crystal	symmetry	system	functional	remark	result
an O vacancy near the interface of Al2O3 on 4H-SiC(0001)	-	0.5 Å into the amorphous Al2O3 from interface 2, the C face, (000-1), of 4H-SiC against Al2O3, at a site bonded to 1 Al + 1 C, Fermi level at the VBM of 4H-SiC, against O2 molecules	r2SCAN	one site in one model; includes a wider rearrangement of the stack; the carrier is trapped on other atoms nearby; not converged with the cell's size; not checked against measurements	formation energy (charge -1) 3.92 eV
transition state of the gas-phase reaction Mo(CO)5 + B(OH)(OSiH3)2 → MoH(OB(OSiH3)2)(CO)5	-	singlet path; second reactant: a molecular model of boron's hydroxyl; surface modeled: silica	ωB97X-D3(BJ)	-	magnitude of the imaginary frequency 1234 cm-1; C-H distance (additional bond between the two reactants) 1.68 Å; C-H Mayer bond order (additional bond between the two reactants) 0.21; total Hirshfeld charge on the first reactant's atoms 0.26 e
reaction Cu(hfac)* → Cu(CF3C(O)CC(CF3)O)* + H* on Cu(111)	-	hfac: hexafluoroacetylacetonate	optB88-vdW//rev-vdW-DF2	the same calculation in rev-vdW-DF2 missed its lab check	activation barrier from the adsorbed reactant 2.56 eV
beta-trisilicon tetranitride	-	pair made of a Mg atom occupying a Si lattice site and an O atom occupying a N lattice site (Mg_Si–O_N), charge 0, spin 1/2, on the N site with 3 Si at a mean 1.74 Å, about C1 symmetry, nucleus: N with 3 Si at 1.74 to 1.77 Å, 2.85 Å from the atom with the most spin	DD-PBE0 on HSE06 geometries	-	isotropic ¹⁴N hyperfine coupling a 6.34 MHz; axial ¹⁴N hyperfine coupling b (A∥ = a + 2b) 5.14 MHz; quadrupole coupling eQVzz/h of ¹⁴N -1.44 MHz; net spin on the atom (in its Voronoi cell) 0.089 electrons
5-layer stack of MoS2 in AbA BcB CbC AcA CbC stacking	-	anion positions in capital letters, lowest atomic plane first	HSE06 on r2SCAN+rVV10 geometries	not checked against measurements	computed band gap 1.5 eV
aqueous Si-O scission with HF as the etching species (Si(OH)3-OSiH3 cluster for SiO2)	-	no further explicit waters, etchant at 1 mol/L, associative path	ωB97M-V/SMD//B3LYP-D4	this method missed its lab check	Gibbs energy of the reactant complex relative to the separated reactants (25 °C) 9.0 kJ/mol; Gibbs energy of the first transition state relative to the separated reactants (Si-F forms and H transfer, 25 °C) 96.0 kJ/mol; Gibbs energy of the intermediate relative to the separated reactants (adduct, 25 °C) 4.7 kJ/mol; Gibbs energy of the second transition state relative to the separated reactants (Si-O breaks and H transfer, 25 °C) 93.5 kJ/mol; Gibbs energy of the product complex relative to the separated reactants (25 °C) -5.2 kJ/mol
Hf4Al3	P6/mmm, #191	-	rev-vdW-DF2	-	harmonic enthalpy of formation at 298 K -0.388 eV/atom
SiHF adsorbate on the silicon-terminated (112) face of tetragonal-phase WSi2	-	-	optB88-vdW//rev-vdW-DF2	the same calculation in rev-vdW-DF2 missed its lab check; the surface itself rearranges	formation energy (against HF(g), SiH4(g) and H2(g)) -1.74 eV
gas-phase reaction AsH2(NiPr2) → AsH2(NHiPr) + propene	-	-	PBE0-D3(BJ)	-	magnitude of the transition state's imaginary frequency 1112 cm-1; C-H distance in the transition state (breaking bond) 1.679 Å; N-C distance in the transition state (breaking bond) 1.623 Å; N-H distance in the transition state (forming bond) 1.145 Å
a-InGaZnO4	-	O atom (neighbours Ga at 1.85 Å (which has 3 O), In at 2.07 Å (6 O), In at 2.08 Å (5 O); 2.69 Å from the defect) at an O vacancy holding one H (charge +1; as H on metal; the missing O was bonded to 2 Ga and 1 Zn; nearest metals Ga at 1.8 Å, Zn at 2.0 Å, Ga at 2.8 Å, In at 2.9 Å and In at 3.4 Å)	LAK on r2SCAN geometries	such values missed their lab check; a learned potential made the glass; includes a lasting rearrangement of the glass	quadrupole coupling C_Q of ¹⁷O 4.64 MHz; field-gradient asymmetry η 0.20
monoclinic HfO2	P21/c	interstitial Ta, charge -2, spin 1/2, about C1 symmetry, nucleus: Hf with 7 O at 2.09 to 2.26 Å, 2.86 Å from the atom with the most spin	r2SCAN on HSE06 geometries	this charge is never the stable one	net spin on the atom (in its Voronoi cell) 0.069 electrons
Rh	Fm-3m	-	LAK	not checked against measurements	product ρλ of resistivity and mean free path (constant mean free path) 3.20 ×10⁻¹⁶ Ω m²
gaseous Ti(GeH3)Cl3⁺	-	doublet, rearranged, cation of: trichloro(germyl)titanium	ωB97X-D3(BJ)	-	zero-point energy 0.786 eV; lowest harmonic wavenumber 13 cm-1; highest harmonic wavenumber 2296 cm-1
Si(100)-(2×1), with one OH and one H on each dimer, and every OH on the same side of the row	-	band of the symmetric C-H stretch of CH3 bonded to C (3 modes per cell) at the reacting site after the step O-H* + Hf(NEtMe)4 → O-Hf(NEtMe)3* + HNEtMe, 1.2 nm² cell	rev-vdW-DF2	the product may have lower forms	mean length of the stretching bonds 1.102 Å
trisilylamine adsorbed on bare TiN(111), ending in Ti	-	associative (non-dissociative) adsorption at 1.08 nm⁻²	rev-vdW-DF2	may include a change of the slab's magnetic state; at best metastable, as a reacted form is lower in r2SCAN+rVV10	shortest bond from adsorbate N to surface Ti 2.10 Å
gas-phase reaction Hf(CH3O)3Cp + cyclo[OSiH2OSiH2] → Hf(OSiH2OSiH2(cyclo[CHCHCHCHCH]))(CH3O)3	-	second reactant: a molecular model of a siloxane ring of two Si; surface modeled: silica	PW6B95-D3(BJ)//ωB97X-D3(BJ)	not checked against measurements	reaction enthalpy at 298 K -71.9 kJ/mol